RPBE gives F at the Σ9 (221)[1-10] symmetric tilt grain boundary in fcc Rh (one solute atom per 0.87 nm²) (remark: the same calculation in r2SCAN missed its lab check) an impurity segregation energy from substitutional solution in bulk rhodium, energetically most favourable site (negative if bound) of -1.15 eV.
PBEsol gives Ti at the coincidence interface of Rh(111) with Ta-terminated WC-type TaN(0001) (one solute atom per 1.00 nm², matched at 16:13 surface cells, rotated by 13.9°, TaN strained by 1.5% and 1.5%) (remark: not checked against measurements; an idealized interface, with no sites tried inside the TaN) an impurity segregation energy from substitutional solution in bulk rhodium, energetically most favourable site (negative if bound) of 0.13 eV.
r²SCAN predicts that Ti at the coincidence interface of Rh(111) with Ti-terminated TiN(111) (one solute atom per 1.00 nm², matched at 16:13 surface cells, rotated by 13.9°, TiN strained by -0.4% and -0.4%) (remark: not checked against measurements; an idealized interface, with no sites tried inside the TiN) has an impurity segregation energy from substitutional solution in bulk rhodium, energetically most favourable site (negative if bound) of 0.18 eV.
r²SCAN predicts that F at the coincidence interface of Rh(111) with β-Si3N4(0001) (one solute atom per 1.56 nm², matched at 25:3 surface cells, rotated by 30°, Si3N4 strained by 2% and 2%) (remark: not checked against measurements; an idealized interface, with no sites tried inside the Si3N4) has an impurity segregation energy from substitutional solution in bulk rhodium, energetically most favourable site (negative if bound) of -3.27 eV.
r²SCAN gives chlorine at the coincidence-lattice interface of rhodium (111) with the oxygen-terminated (0001) face of α-quartz SiO$_2$ (substituting for Rh 0.3 Å from the interface plane, one solute atom per 0.81 nm², matched at 13:4 surface cells, rotated by 13.9°, SiO2 strained by -1.5% and -1.5%) (remark: not checked against measurements; an idealized interface, with no sites tried inside the SiO2; a lower, rearranged form isn't counted; the solute relaxes over 1 Å off that site) a segregation energy relative to a substitutional site in bulk Rh (negative = favorable segregation) of -2.56 eV.
RPBE+D4 predicts that Cl at the Rh(111)/bilayer graphene coincidence interface (one solute atom per 0.81 nm², matched at 13:16 surface cells, rotated by 13.9°, graphene strained by -1.6% and -1.6%) (remark: not checked against measurements; an idealized interface, with no sites tried inside the graphene) has an impurity segregation energy from substitutional solution in bulk rhodium, energetically most favourable site (negative if bound) of -2.95 eV.